DFT results

SnSi3Ge4 (space group Cc)
functional: DFT (PBEsol)
remark: doubtful: it includes the strain energy of another functional's geometry
E − E(Cm order, 42% unlike pairs): -4.888 meV per atom

ScAl3N4 (space group Cm), Cm order with 46% unlike pairs
functional: DFT (PBEsol)
remark: doubtful: it includes the strain energy of another functional's geometry
E − E(Cm order, 42% unlike pairs): -9.942 meV per atom

AlGa3As4 (space group Cc)
functional: PBE+D3(BJ)
remark: doubtful: it includes the strain energy of another functional's geometry
E − E(Cm order, 42% unlike pairs): 0.083 meV per atom